Computed values

Calculations on AlAg₈ (I4/mmm) (biaxially strained by +1.5% in the (110) plane) with GFN1-xTB (tight binding) yield an average volume per atom of 18.6 Å^3/atom. With r2SCAN+SOC, we obtain for WMo2 (P-1) an average volume per atom of 15.7 Å^3/atom.